Calculated properties

Crystal; Symmetry; Case; Functional; Remark; Result
IrCl3* → IrCl2* + Cl* on Si-terminated IrSi(011) (b < a < c) with 8.3 I nm⁻² preadsorbed; -; cell cross-section 1.57 nm^2; r2SCAN+rVV10//rev-vdW-DF2; "the same calculation in rev-vdW-DF2 missed its lab check on clean surfaces' barriers; the layer rearranges into a higher form than its reference, and a lower one may exist; any barrier to entering the layer is left out; only an estimate, as no saddle converged"; energy of the transition state relative to the gas-phase reactant -2.36 eV
bare Au(111); -; ordered monolayer of the phosphonic acid C11H25O4P (R-PO(OH)2 → RPO3H* + ½ H2, R = 11-hydroxyundecyl), 4.58 molecules per nm², 1 per cell; optB88-vdW on rev-vdW-DF2 geometries; "this kind of calculation missed its lab check; such changes were mostly too negative; noisy by about 0.05 eV; without the herringbone reconstruction"; change in work function on coating -0.87 eV
alpha-silicon nitride; P31c; point defect Ce_Si, 6c site, 4-fold coordinated by nitrogen, average site–N distance 1.74 Å; DD-RSH-CAM; -; displacement of the Ce atom from the lattice site (charge +2) 1.96 Å
uncovered (111) face of iridium; -; intact adsorbed Hf(NEtMe)4, coverage = 0.63/nm2; r2SCAN on r2SCAN+rVV10 geometries; -; work function with the adsorbate 4.12 eV
SiHF2(ads) → SiF2(ads) + H(ads) on the Rh(100) surface; -; -; harmonic transition-state theory on rev-vdW-DF2; "this method missed its lab check on barriers; no saddle was found on the path"; "log10 of the forward rate constant in s⁻¹ (200 °C) 13.0; log10 of the forward rate constant in s⁻¹ (300 °C) 13.1; log10 of the forward rate constant in s⁻¹ (400 °C) 13.1; log10 of the backward rate constant in s⁻¹ (300 °C, per site at unit coverages) 3.5"
gaseous MoHCl3; -; name: trichlorohydridomolybdenum; G0W0@ωB97X-D3(BJ)//ωB97X-D3(BJ); not checked against measurements; "binding energy of occupied level 7 (counted from the highest, with levels of like energy grouped) 13.4 eV; binding energy of occupied level 8 (counted from the highest, with levels of like energy grouped) 14.0 eV; binding energy of occupied level 9 (counted from the highest, with levels of like energy grouped) 14.2 eV; binding energy of occupied level 10 (counted from the highest, with levels of like energy grouped) 25.1 eV"
tantalum monocarbide; Fm-3m; point defect La_Ta, chemical potentials bounded by the elemental phases or spontaneous vacancy formation, competing compounds not considered; RPBE on r2SCAN geometries; not checked against measurements; "solution energy (Ta-rich, La from bulk La) 3.04 eV; solution energy (C-rich, La from bulk La) 2.63 eV"
clean Ru(0001) single-crystal surface; -; ordered monolayer of the amine C18H39N (R-NH2 → RNH2*, R = octadecyl); optB88-vdW on rev-vdW-DF2 geometries; "not checked against measurements; a small difference, which magnifies errors"; "reaction energy per added molecule (on going from 3.97 to 4.54 per nm², negative if favourable) -2.0 eV; reaction energy per added molecule (on going from 4.54 to 5.29 per nm², negative if favourable) -2.4 eV"
amorphous ZrO2 on amorphous Al2O3; -; "Zr atom (bonded to 1 H at 1.97 Å and 6 O at 2.04 to 2.25 Å; bonded to the added H; 2.9 Å into the amorphous ZrO2 from the interface) at interstitial H (charge -1; 2.0 Å into the amorphous ZrO2 from the interface) in a stack"; r2SCAN ΔSCF on HSE06 geometries; "atoms' shifts narrowly missed their lab check; one small model of the interface"; core-level Zr 3d binding-energy shift (relative to the mean line inside the amorphous ZrO2 without the defect) -0.49 eV
amorphous Al3O3N; -; reaction Al-O + HCl → Al-Cl + H-O of one molecule with one Al-O bond, at one 1.76 Å bond picked as typical, with the attacked Al bonded to 2 O and 2 N, and the leaving O to 3 Al at angles of 93° and 137° to the bond; PBE0-D3(BJ) on r2SCAN+rVV10 geometries; "a learned potential made the glass; the attacked bond doesn't fully break"; "calculated gap of the cell at Γ (at the transition state) 5.59 eV; calculated gap of the cell at Γ (in the product) 5.65 eV"
InSb (F-43m) at a substitutional Si doping level of 4.5×10²⁰ cm⁻³ (Sb-site dopant fraction x = 3.12%); -; periodic doping, neutral charge state, lattice vectors held at pristine r2SCAN+rVV10 values, SOC off; LAK on r2SCAN geometries; the same calculation in HSE06 missed its lab check; "rise of the absorption edge (undoped host with as many holes in rigid bands) 0.399 eV; optical effective mass (undoped host with as many holes in rigid bands) 0.380 m_e; unscreened plasma energy (undoped host with as many holes in rigid bands) 1.28 eV"
S adsorbed on clean Si(100)-p(2×2) with tilted dimers, 6.8 atoms/nm²; -; reaction 1/2 S2(g) → S(surface), 1.18 nm^2 surface supercell; rev-vdW-DF2//r2SCAN+rVV10; "r2SCAN+rVV10 missed its lab check on metals; a rebuilt layer, which a real surface needn't reach"; "mean reaction energy (from zero up to this coverage) -2.37 eV; mean reaction energy (from 3.4 per nm² up to this coverage) -2.40 eV"
baddeleyite (zirconium oxide); -; point defect As_O, O site, CN = 3 (Zr), d_avg = 2.09 Å, M = 1 μB (q = +6), 0 μB (q = +5), metastable at q = +5; r2SCAN; "it has rearranged away from the named sites; one charge is never the lowest (negative U); an unsure charge correction"; "mass-weighted displacement ΔQ between the charge states (+6/+5) 3.63 amu^½ Å; largest displacement of an atom between the charge states (+6/+5) 0.40 Å"
the reactant complex of the gas-phase abstraction Ti(CH3)Cl3 + CH3 → Ti(CH2)Cl3 + CH4; -; doublet; PW6B95-D3(BJ)//ωB97X-D3(BJ); not checked against measurements; enthalpy at 298 K relative to the separated reactants -4.9 kJ/mol
Mo on Si's site near the interface of amorphous SiO2 on monolayer MoS2; -; 3.1 Å into the amorphous SiO2 from interface 2, at a site bonded to 4 O; HSE06+D3(BJ); "one site in one model; the defect moves or rebonds away from this site"; "net spin moment (charge state -1) 1 μB; length of the Mo atom's shortest bond, to O (charge state -1) 1.655 Å; intrinsic atomic orbital (IAO) charge of the Mo atom (charge state -1) 1.78 e; largest Hirshfeld spin of one atom, on Mo (charge state -1) 0.83 μB"
reaction acac* → CH3CCHC(CH3)O* + O* on Al/Cu-terminated θ-CuAl2(101); -; acac: acetylacetonate; optB88-vdW//rev-vdW-DF2; "not checked against measurements; the surface itself rearranges"; reaction energy (each species adsorbed separately) -0.95 eV
ScAl; Pm-3m; free-standing 3.02 nm thick (111) film, 31 atomic layers, both faces Al-terminated, 300 K, current along [10-1]; RPBE on rescaled r2SCAN geometries; not checked against measurements; "ballistic conductance per width (Fermi level shifted by -0.2 eV) 10.5 G₀/nm; ballistic conductance per width (Fermi level shifted by -0.1 eV) 9.89 G₀/nm; ballistic conductance per width (Fermi level shifted by +0.1 eV) 10.8 G₀/nm; ballistic conductance per width (Fermi level shifted by +0.2 eV) 12.2 G₀/nm"
gas-phase reaction MoO2Br2 + Si(NH2)3 → MoOBr2 + Si(O)(NH2)3; -; "second reactant: a molecular model of a K centre, which is a threefold Si with an unpaired electron; surface modeled: silicon nitride"; PBE0-D3(BJ)//ωB97X-D3(BJ); "not checked against measurements; the pair has a much lower bound form, so the molecule may stay on the site instead"; reaction enthalpy at 298 K 77.6 kJ/mol
hydrogenated amorphous silicon carbonitride (SiCN:H) with 21% H (modelled as Si46N32C26H28); -; reaction Si-N + H2 → Si-H + H-N of one molecule with one Si-N bond, at one 1.79 Å bond picked as typical, with the attacked Si bonded to 4 N, and the leaving N to 3 Si at angles of 115° and 124° to the bond; PBE0-D3(BJ) on r2SCAN+rVV10 geometries; "the glass is a bond-switching model; this glass's gap and easiest reactions may be those of defects"; "calculated gap of the cell at Γ (before the molecule comes) 4.65 eV; calculated gap of the cell at Γ (with the molecule beside it, before it reacts) 4.67 eV; calculated gap of the cell at Γ (at the transition state) 4.67 eV; calculated gap of the cell at Γ (in the product) 4.62 eV"
the aqueous cleavage of the B-O bond of B(OH)F-OSi(OH)3 (a cluster model of borosilicate glass) by HF with HCl; -; 3 further explicit waters, etchant at 1 mol/L, its parts already together, associative path; ωB97M-V/SMD//B3LYP-D4; "this method missed its lab check; the change with temperature is unreliable; rough, as its top isn't a saddle"; "Gibbs energy barrier at 80 °C (largest rise from the reactants or any minimum reached first, even off the path) 39.8 kJ/mol; log10 of the Eyring rate per bond in s⁻¹ (80 °C, 1 mol/L of preassociated etchant) 7.0"
amorphous Ga-Zn oxide (Ga:Zn = 5:1); -; O atom (bonded to 3 Ga at 1.83 to 1.90 Å), defect-free, quenched sample 8; HSE06 on r2SCAN geometries; "such values missed their lab check; a learned potential made the glass"; quadrupole coupling C_Q of ¹⁷O 4.55 MHz
amorphous In-Ga-Zn oxide (In:Ga:Zn = 4:1:1); -; "O atom (bonded to 2 In and 1 Ga; 3.78 Å from the defect) at an O vacancy with one H 2.9 Å away (charge -1; as H on metal; the missing O was bonded to 3 In and 1 Zn; the metals nearest to the vacant site are In at 1.9 Å, In at 2.1 Å, Zn at 2.2 Å, In at 2.2 Å and In at 3.6 Å)"; HSE06 on r2SCAN geometries; "such values missed their lab check; a learned potential made the glass; it may ionize in a larger cell; metals trap two of the electrons, and in HSE06 such forms are almost never as stable as charge +1"; quadrupole coupling C_Q of ¹⁷O 3.40 MHz
Al8SbAs7; F-43m; point defect Te_As, ordered alloy, 24g site, 4 Al neighbours at a mean 2.47 Å; r2SCAN with HSE06 band edges; "a further charge may be stable; this method missed its lab check"; "highest stable charge 1 e; lowest stable charge 0.00 e"
H abstraction, Mo((CH3)3CN)2(N(CH3)2)2(ads) → Mo((CH3)3CN)2(CH3NCH2)(N(CH3)2)(ads) + H(ads), on Mo(110) with 14.3 Zn atoms/nm² preadsorbed; -; cell cross-section 1.75 nm^2; harmonic transition-state theory on optB88-vdW//rev-vdW-DF2; "the same calculation in rev-vdW-DF2 missed its lab check on clean surfaces' barriers; may be too fast, as any rise to the separated fragments isn't counted"; "log10 of the forward rate constant in s⁻¹ (200 °C) -0.2; log10 of the forward rate constant in s⁻¹ (300 °C) 2.4; log10 of the forward rate constant in s⁻¹ (400 °C) 4.2; log10 of the reaction probability per collision from the gas (300 °C) -8.1"
silicon at the Σ19 (331)[1-10] symmetric tilt grain boundary in fcc aluminum; -; substitutional at Al site, 1.15 solute atoms/nm²; LAK + Landauer transport; "the same calculation in r2SCAN missed its lab check on pure metals' clean boundaries; may not be converged"; "specific resistance added to the clean boundary's 0.002 fΩ m²; specific resistance 0.384 fΩ m²; mean electron reflection probability 34.0 %; Landauer conductance per area 0.8864 ×10¹⁵ S/m²"
Ga on Hf's site near the interface of amorphous HfO2 on amorphous InGaZn4O7; -; 2.1 Å into the amorphous HfO2 from interface 2, at a site bonded to 8 O; HSE06; "one site in one model; a metastable level; involves a charge at which the stack's own anions bond to each other; this method missed its lab check; includes rebonding"; mass-weighted displacement ΔQ between the charge states (+1/0) 9.0 amu^½ Å
ZrSiO4; I41/amd; N on O's site next to N on O's site, charge +1, spin 1/2, about C1 symmetry, nucleus: Zr with 6 O at 2.06 to 2.42 Å and 2 N at 2.16 to 2.25 Å, 2.16 Å from the atom with the most spin; HSE06; "a lower, rearranged state exists; the isotropic part lacks core polarization"; axial ⁹¹Zr hyperfine coupling b (A∥ = a + 2b) -2.54 MHz
gaseous CoCp(CO)(NCMe)⁺; -; doublet, cation of: (acetonitrile)(carbonyl)(cyclopentadienyl)cobalt; r2SCAN-D4//ωB97X-D3(BJ); -; electronic energy of the quartet relative to the doublet 1.02 eV
amorphous In-Ga-Zn oxide (In:Ga:Zn = 1:4:1); -; O atom (bonded to 1 In, 1 Ga and 1 Zn at 1.84 to 2.07 Å), defect-free, quenched sample 6; HSE06 on r2SCAN geometries; "such values missed their lab check; a learned potential made the glass; the sign means little, as η is near 1"; quadrupole coupling C_Q of ¹⁷O 5.88 MHz
low-density a-InGaZnO4 model with ρ = 4.75 g·cm⁻³; -; O atom (neighbours Ga at 1.84 Å (which has 4 O), In at 2.12 Å (5 O), In at 2.12 Å (5 O)), undefected host, quenched structure no. 5, broadening width 1 eV, energies corrected to reproduce the experimental peak in ZnO; r2SCAN with half a core hole; "not checked against measurements; a learned potential made the glass"; peak cross-section of the O K-edge absorption (the only peak) 1.97 Mb
B1 magnesia; -; point defect Ni_Mg, net charge +2 e; r2SCAN + T-matrix; "not checked against measurements; the defect's scattering is probably a little low; a charged defect's resonance can depend on the cell's size"; lowest resonant phonon-scattering frequency (sharp or broad, from the scattering phase shifts) 11 THz
baddeleyite-type hafnium dioxide; -; (Ca_Hf + S_O) complex, lowest-energy configuration for each charge state; r2SCAN; not checked against measurements; "lowest principal value of the elastic dipole (positive if it expands the crystal) (charge +2, Fermi level at the valence band top) 15.4 eV; middle principal value of the elastic dipole (positive if it expands the crystal) (charge +2, Fermi level at the valence band top) 20.3 eV; highest principal value of the elastic dipole (positive if it expands the crystal) (charge +2, Fermi level at the valence band top) 29.9 eV"